r2SCAN with spin-orbit coupling predicts that Ba₂GaO₆Sb (space group Fm3̄m, no. 225) has a r2SCAN VBM valley splitting of 0.000 meV.